Simulation summary

[SCAN] monoclinic ordered Ge0.875Si0.125 [#12], (001) in-plane biaxial strain of +1%: calculated minimum vertical band gap = 0.317 eV
[WC] tetragonal Li2PbNAs [#123]: density of states N(E) averaged over approximately E_F ± 0.2 eV = 0.577 states/eV per atom
[GGA-PBEsol] ZrSnTe4, sheet, +3.2% biaxial strain in its plane: strain energy = 16.05 meV per atom, average in-plane stress (tensile positive) = 1.598 N/m
[DFT-LDA] monoclinic YGa2AlN4 [#10]: average electron effective mass = 0.39 m0
[SevenNet-l3i5 (machine-learned potential)] tetragonal BaSrNb2O6 [#123]: atomic volume = 14 Å³/atom
[HSE06@PBE] trigonal ordered Ga0.5Al0.5Sb [#156]: calculated E_g = 0.7 eV
[SevenNet-l3i5 (machine-learned potential)] hexagonal LaZn3Si2 [#191]: C11 = 79.90 GPa, C12 = 92.03 GPa, C13 = 58.09 GPa, C33 = 126.7 GPa, C44 = 22.54 GPa
[GGA-PBEsol] tetragonal Sn2ZrTiO6 [#123]: calculated E_g = 1.1 eV